First-principles data

NiAl (nickel monoaluminide) (Pm-3m, No. 221), (310) cleavage, cut between atomic planes 0.90 Å apart, with Ni and Al outermost on both sides by DFT-r2SCAN (remark: r2SCAN probably overstates the clean faces' magnetism) → energy per unit area to pull the two half-crystals rigidly apart by 0.15 Å 0.112 J/m2, energy per unit area to pull the two half-crystals rigidly apart by 0.3 Å 0.390 J/m2, energy per unit area to pull the two half-crystals rigidly apart by 0.45 Å 0.760 J/m2, energy per unit area to pull the two half-crystals rigidly apart by 0.6 Å 1.173 J/m2, energy per unit area to pull the two half-crystals rigidly apart by 0.67 Å 1.371 J/m2, energy per unit area to pull the two half-crystals rigidly apart by 0.8 Å 1.739 J/m2
CdTe (cadmium telluride) (F-43m, No. 216), (110) cleavage, cut between atomic planes 2.32 Å apart, with Cd and Te outermost on both sides by DFT-r2SCAN → energy per unit area to pull the two half-crystals rigidly apart by 0.15 Å 0.028 J/m2, energy per unit area to pull the two half-crystals rigidly apart by 0.3 Å 0.096 J/m2, energy per unit area to pull the two half-crystals rigidly apart by 0.45 Å 0.187 J/m2, energy per unit area to pull the two half-crystals rigidly apart by 0.6 Å 0.286 J/m2, energy per unit area to pull the two half-crystals rigidly apart by 0.8 Å 0.418 J/m2, energy per unit area to pull the two half-crystals rigidly apart by 1.05 Å 0.565 J/m2